ordered Sc2Se1.5Te1.5 (R-3m), -1.5% biaxial strain in the (0001) plane / SevenNet-0+D3(BJ) (machine-learned potential) / cell volume per atom: 25 A^3/atom
Br4MnRb2 (Fmmm) / revTPSS / calculated VBM–CBM gap: 2.6 eV
GePb4S2Se3 (R-3m) / DFT-r2SCAN / bulk elastic modulus: 56 GPa
O8PbSrW2 (I-4) / PET-MAD-S 1.6 (machine-learned potential) (remark: without LO-TO splitting) / highest optical phonon frequency at Γ: 925 cm⁻¹
AlGaN2 (P3m1), -2.4% uniaxial strain along [11-20] / vdW-DF2 / calculated smallest direct gap: 2.495 eV
MgMn2O6Pb (R3) / DFT-HSE06 / maximum spin magnetic moment on a single atom: 3.443 μB
Hf2PtSe3Te3 (Cm), +0.8% uniaxial strain along [100] / HSE06+D3 / cell volume per atom: 27 A^3/atom
Fr4P2Zn (R-3m), on the lattice of Fr4CdP2 / PET-MAD-S 1.6 (machine-learned potential) / bulk elastic modulus: 16 GPa
NiO3Sr (P63mc) / PET-OMat-S (machine-learned potential) / Voigt–Reuss–Hill shear modulus: 23.96 GPa / modulus of elasticity (Hill average): 65.00 GPa / C11: 151.8 GPa / C12: 48.66 GPa / C13: 20.37 GPa / C33: 197.8 GPa
C14H14Cl2N2OZn (P-1) / GW (G0W0 from PBEsol) / calculated smallest direct gap: 3.849 eV
Ag2Cu4Pd3Sn3 (P3m1), on the lattice of Ag2Cu4Ni3Sn3 / DFT-r2SCAN / calculated VBM–CBM gap: 0.0 eV
CaRuPb2O6 (R-3), R-3 order with 57% unlike pairs / DFT-PBEsol / density of states within about 0.4 eV of the Fermi energy: 0.392 states/eV per atom / spin polarization near the Fermi level: 19.32 % / maximum spin magnetic moment on a single atom: 0.819 μB